Computed values

vdW-DF2 run on InNiF6 (R-3), Cd_{In}, substituted fraction x = 1/4 finished: total spin magnetic moment of the cell = 3.001 μB, maximum local spin moment = 1.046 μB
DFT (PBEsol) run on Mg2ZnS3 (Cc), Bi_{Mg} (site 2 of 2), substituted fraction x = 1/12 finished: total spin magnetic moment of the cell = 1 μB, maximum local spin moment = 0.267 μB
DFT (LDA) run on davemaoite (calcium metasilicate) (Pm-3m), W_{Si}, substituted fraction x = 1/8 finished: total spin magnetic moment of the cell = 1.999 μB
DFT (PBEsol) run on Mg2LaNbN4 (Pmn21), Pr substituting for La, 1 in 4 finished: total spin magnetic moment of the cell = 2 μB, maximum local spin moment = 1.825 μB